TiAuCu₂(110) surface (P4/mmm, No. 123), 4.5 Å film
functional: GGA-PBEsol
workfunction: 4.5 eV

Sc₂S₂Se(100) surface (I4̄m2, No. 119), 9.4 Å film
functional: GGA-PBEsol
workfunction: 5.4 eV

gadolinium dicarbide (GdC₂) (I4/mmm, No. 139), (110) surface, 13.0 Å film
functional: GGA-PBEsol
remark: not the ground state
workfunction: 2.8 eV

Ti2HgSn (Pmmm), (110) surface, 7.3 Å film
functional: revPBE
workfunction: 4.1 eV